First-principles data

At the r2SCAN+rVV10, against HSE06's band edges level, Cr_Ga in tetragonal Ga4Sb2SeSn in I-42m, no. 121 shows an acceptor CTL w.r.t. VBM of 0.56 eV and a depth of the defect's deepest level from the nearer band edge of 0.12 eV.